DFT results

β-Si3N4(0001) with surface densities of 6.0 nm⁻² for NH2 and 6.0 nm⁻² for NH, band of the Si-N stretch of NH2 bonded to Hf and Si (one mode per cell) at the reacting site after the step N-H* + Hf(NMe2)4 → N-Hf(NMe2)3* + HNMe2, 1.5 nm² surface cell by PBEsol (remark: such values missed their lab check in r2SCAN+rVV10; the product may have lower forms) → harmonic wavenumber 775 cm-1
hydroxylated (101) face of α-cristobalite SiO2 with 4.9 OH nm⁻² present as single silanols, band of the bend of OH bonded to Si (mixed with the Si-O stretch of OH bonded to Si; motion of the slab's own bonds; 2 modes per cell) at the reacting site before the step O-H* + HfI4 → O-HfI3* + HI, 1.6 nm² surface cell by PBEsol (remark: such values missed their lab check in r2SCAN+rVV10) → harmonic wavenumber (intensity-weighted mean) 992 cm-1
CuAu-I ordered InGaAs2 in P-4m2, S on As's site next to a vacancy of Ga, In and Ga in alternate (001) planes (the real alloy is mostly random), charge -2, Cs symmetry, local vibrational mode: the highest of 2, mainly a stretch of Ga-S by HSE06 at r²SCAN's lattice → harmonic wavenumber (64-site cell, one k-point) 290 cm-1
hydroxyl-terminated hexagonal La2O3(0001) with a surface OH density of 10.0 nm⁻², band of the antisymmetric La-O stretch of OH bonded to three La (mixed with the bend of OH bonded to three La; one mode per cell) at the reacting site before the step O-H* + SiMe3(NMe2) → O-SiMe3* + HNMe2, 1.2 nm² surface cell by rev-vdW-DF2 (remark: such values missed their lab check in r2SCAN+rVV10; one of several forms of this termination; less sure, as it couples to atoms that were held) → harmonic wavenumber 395 cm-1